At the r²SCAN level, orthorhombic NpRb₂O₃ (Cmc2₁) shows an average electron effective mass of 7.70 m_e.